According to DFT (LDA), BiNi2GaO6 [R3] (-3.6% biaxial strain in the (11-20) plane) has a magnetic moment per atom of 0.20 Bohr magnetons per atom.